DFT results

Calculations on S1 Sb2 Se1 Te1 (P21/m) with LDA (remark: doubtful: it includes the strain energy of another functional's geometry) yield an energy of formation of -0.22 eV/atom.
With PET-OMat-S (machine-learned potential), we obtain for As1 Co1 (Pnma) an energy of formation of -0.29 eV/atom. In the lab, As1 Co1 (Pnma) shows a formation enthalpy of -13.6 kcal/mol (CoP type, 298 K).
With HSE06, we obtain for Al2 Ga1 Pt9 (P-3m1) an energy of formation of -0.76 eV/atom.
With PBEsol, we obtain for Cs2Li2MgZnS4 (C222) an energy of formation of -1.30 eV/atom.
With r2SCAN, we obtain for TaTiHf4Si4 (P4/m) an energy of formation of -0.84 eV/atom.
With PET-OMat-S (machine-learned potential), we obtain for Al6 Fe2 Ti3 Zr1 (R3m) an energy of formation of -0.39 eV/atom.
Calculations on Al3 Au4 Ga1 (P4/mmm) with r2SCAN yield an energy of formation of -0.16 eV/atom.
With r2SCAN, we obtain for Br6 Cs2 Hf1 (R-3m) an energy of formation of -2.05 eV/atom. As measured, Br6 Cs2 Hf1 (Fm-3m) has a formation enthalpy of -1793 kJ/mol (298 K).
With RPA@r2SCAN, we obtain for Ag1 Zn2 Zr1 (Fm-3m) an energy of formation of -0.17 eV/atom.
With PET-OMat-S (machine-learned potential), we obtain for Mo4Al3 (I4/mmm) an energy of formation of -0.20 eV/atom.
With PBEsol, we obtain for Nb1 Ni3 (Pm-3m) an energy of formation of -0.16 eV/atom. When Nb1 Ni3 (δ) is measured, the formation enthalpy is -130 kJ/mol, or -0.33 eV/atom.
Calculations on MgPb2Br5Cl (Cm) with PET-OMat-S (machine-learned potential) yield an energy of formation of -1.30 eV/atom.